Computed values

formula	symmetry	case	method	SOC-included HSE06 gap of the input bands [eV]
SnBe2SiAs4	I-4	-	r²SCAN's bands fitted to HSE06's (with spin-orbit coupling)	1.20
In2ZnTeS3	P2/m	-	r²SCAN's bands fitted to HSE06's (with spin-orbit coupling)	1.55
Bi2TeS2	R3m	-	r²SCAN's bands fitted to HSE06's (with spin-orbit coupling)	0.31
In2BeO4	Pnma	-	r²SCAN's bands fitted to HSE06's (with spin-orbit coupling)	3.38
KSi	I4_1/acd	-	r²SCAN's bands fitted to HSE06's (with spin-orbit coupling)	1.76
InNaSe2	R-3m	-	r²SCAN's bands fitted to HSE06's (with spin-orbit coupling)	1.77
AlBa3P3	Cmce	temperature: 600, bands: hse06, carriers: holes, doping: 19	r²SCAN's bands fitted to HSE06's (with spin-orbit coupling)	1.34
AlCuTe2	I-42d	-	r²SCAN's bands fitted to HSE06's (with spin-orbit coupling)	2.07
HgMg2S3	Fdd2	-	r²SCAN's bands fitted to HSE06's (with spin-orbit coupling)	2.78
AlGaSb2	R3m	-	r²SCAN's bands fitted to HSE06's (with spin-orbit coupling)	0.98
InS	P6_3/mmc	-	r²SCAN's bands fitted to HSE06's (with spin-orbit coupling)	1.63
PaLaS4	R-3m	-	r²SCAN's bands fitted to HSE06's (with spin-orbit coupling)	2.47
kawazulite (Bi2Te2Se)	-	temperature: 600, bands: hse06, carriers: electrons, doping: 19	r²SCAN's bands fitted to HSE06's (with spin-orbit coupling)	0.27
SnP2S6	R3	-	r²SCAN's bands fitted to HSE06's (with spin-orbit coupling)	2.16
SnLi2S3	C2/c	-	r²SCAN's bands fitted to HSE06's (with spin-orbit coupling)	2.32
Cd3Se2S	Cc	-	r²SCAN's bands fitted to HSE06's (with spin-orbit coupling)	1.60
Ga2Sr3P4	C2/c	temperature: 600, bands: hse06, carriers: electrons, doping: 19	r²SCAN's bands fitted to HSE06's (with spin-orbit coupling)	1.77
HfMgN2	I4_1/amd	-	r²SCAN's bands fitted to HSE06's (with spin-orbit coupling)	1.72
Cs2Sn2O3	Pnma	-	r²SCAN's bands fitted to HSE06's (with spin-orbit coupling)	3.40